Calculated properties

Formula & Symmetry & Case & measured & Functional & E$_{vac}$ − E$_{VBM}$ [eV] \\
\hline
Rb$_2$VSe$_3$ & No. 69 & (111) facet & - & r2SCAN+rVV10 & 4.12 \\
BiAlO$_3$ & No. 26 & (010) facet & - & r²SCAN & 5.48 \\
CsMoTcO7 & Pmn21 & (010) surface & - & r2SCAN+U+rVV10 & 7.00 \\
wolframite-type magnesium molybdate & - & (010) facet & - & r²SCAN & 7.18 \\
Na$_2$Li$_3$Fe$_5$O$_{10}$ & No. 11 & (100) facet & - & r2SCAN+U+rVV10 & 4.20 \\
Cu2MgI4 & I-42m & (101) surface & - & r2SCAN+rVV10 & 5.53 \\
Ba$_2$SiS$_3$F$_2$ & No. 62 & (011) facet & - & r2SCAN+rVV10 & 5.05 \\
NaAg$_2$Mg$_2$Ga$_3$S$_8$ & No. 7 & (010) facet & - & r²SCAN & 6.11 \\
RbTlTi$_2$O$_5$ & No. 12 & (001) facet & - & r²SCAN & 5.69 \\
Pb$_2$Ta$_2$O$_7$ (lead pyrotantalate) & No. 166 & (0001) facet & - & r²SCAN & 4.93 \\
KLu$_2$CuS$_4$ & No. 63 & (130) facet & - & r²SCAN & 4.51 \\
Li$_2$AgAs & No. 63 & (110) facet & - & r2SCAN+rVV10 & 3.74 \\
β-copper aluminum dioxide & - & (110) facet & - & r²SCAN & 4.94 \\
Ag$_2$MgSn$_3$Se$_2$S$_6$ & No. 166 & (0001) facet & - & r²SCAN & 5.04 \\
PbO (plumbous oxide) & No. 74 & (011) facet & - & r²SCAN & 5.13 \\
BaSrGeSi3 & Pnma & (001) surface & - & r²SCAN & 3.41 \\
IrSiP$_3$ & No. 7 & (010) facet & - & r²SCAN & 5.38 \\
BeB$_2$O$_4$ & No. 148 & (11$\bar{2}$0) facet & - & r²SCAN & 5.80 \\
CaV$_3$O$_8$ & No. 12 & (11$\bar{2}$) facet & - & r²SCAN & 6.31 \\
Mg2CdAs2 & P-3m1 & (0001) surface & - & r²SCAN & 4.46 \\
GaS (gallium monosulfide) & No. 190 & (0001) facet & GaS (P63/mmc): ionisation energy = 6.5 eV & r2SCAN+rVV10 & 6.24 \\
SrLaAlTiO$_6$ & No. 216 & (110) facet & - & r²SCAN & 6.44 \\
RaTiO3 & Pbcm & (120) surface & - & r²SCAN & 6.08 \\
AgZn$_3$Pd(PO$_4$)$_3$ & No. 15 & (110) facet & - & r2SCAN+rVV10 & 5.37 \\